First-principles data

- Li2Fe5Si5O16 (P1, No. 1): r²SCAN+U shear modulus 23 GPa, E 62 GPa
- Ba2Ca2As2O (I4/mmm): r²SCAN+rVV10, harmonic r2SCAN-calculated lowest optical vibrational frequency at Γ (minus sign for imaginary modes) 69 1/cm, maximum Γ-point phonon frequency ω_max (r²SCAN, no non-analytic term correction) 335 1/cm, r2SCAN minimum phonon frequency ω_min over cell-doubling modes (< 0 if imaginary) 34 1/cm, frequency of the most unstable phonon mode from r2SCAN (negative, or 0 if all modes are stable) 0 1/cm, maximum phonon frequency (r2SCAN) 412 1/cm, r2SCAN phonon frequency averaged over all modes 160 1/cm